First-principles data

We ran r2SCAN on LaHgHfP3 (P21/m) and found that its mean distance from the P site to its first shell of neighbours is 2.729 Å.